r2SCAN meta-GGA gives ZrRhSn in Pnma a magnetization M of 0.00 μ_B/atom.
r2SCAN meta-GGA predicts that LiNi2ScO4 in Cmmm has a magnetization M of 0.00 μ_B/atom.
r2SCAN+U gives Ca4CoO5 in C2/m (remark: the magnetic order is undecided) a magnetization M of 0.30 μ_B/atom.
DFT (PBE) predicts that GdMoO4Cl in C2/m has a magnetization M of 0.00 μ_B/atom.
r2SCAN meta-GGA gives BaH2 in P42/mnm a magnetization M of 0.00 μ_B/atom.
r2SCAN meta-GGA gives LiReMn2H6 in Fm-3m a magnetization M of 0.00 μ_B/atom.
r2SCAN meta-GGA gives PtCuBe2 in P4/mmm a magnetization M of 0.00 μ_B/atom.
r2SCAN meta-GGA gives ScZnAl in P4122 a magnetization M of 0.00 μ_B/atom.
DFT (PBE) predicts that DyRh2Si2 in I4/mmm (remark: 4f moments left out) has a magnetization M of 0.00 μ_B/atom.
r2SCAN meta-GGA predicts that Ca2Ni3O6 in C2/m (remark: the magnetic order is undecided) has a magnetization M of 0.00 μ_B/atom.
r2SCANh gives YGaO2 in R3m a magnetization M of 0.00 μ_B/atom.
DFT (PBEsol) predicts that ordered K0.5Na0.5InTe2 in I422 has a magnetization M of 0.00 μ_B/atom.
DFT (PBE) predicts that strontium nitride hydride (Sr2NH) in R-3m has a magnetization M of 0.00 μ_B/atom.
r2SCAN meta-GGA gives GdIr2Ga2 in P4/nmm (remark: the magnetic order is undecided) a magnetization M of 0.00 μ_B/atom.
r2SCAN meta-GGA gives Lu3TaO7 in Amm2 a magnetization M of 0.00 μ_B/atom.
DFT (PBEsol) predicts that ScVGe in P4/nmm (remark: the magnetic order is undecided) has a magnetization M of 0.10 μ_B/atom.